Simulation summary

At the r2SCAN with HSE06 band edges level, Ti on InGaAs2(110) (remark: this method failed a lab check: a barrier's change between two contacts on one III–V crystal; this method failed a lab check: a barrier's change between two nitrides or other such compounds on Si or Ge) shows an electron injection barrier of -0.234 eV and a hole injection barrier of 0.753 eV. At the r2SCAN+rVV10 with HSE06 band edges level, Fm-3m PbTe(100) deposited on P4_2/mnm ZnSb2O6(100) shows a valence band offset Ev(PbTe) − Ev(ZnSb2O6) of 3.14 eV and a conduction band offset Ec(PbTe) − Ec(ZnSb2O6) of 0.710 eV. According to r2SCAN+rVV10 with HSE06 band edges, R-3m CuRhO2(01-12) deposited on Pbca PdSe2(001) has a valence band offset Ev(CuRhO2) − Ev(PdSe2) of -0.639 eV. According to r2SCAN+rVV10, P63/mmc Hf(0001) on P63/mmc Ru(0001) has a separation work of 5.45 J/m^2, a minimum distance across the interface d_min of 2.55 Å and a Φ(Hf) − Φ(Ru) of -0.440 eV.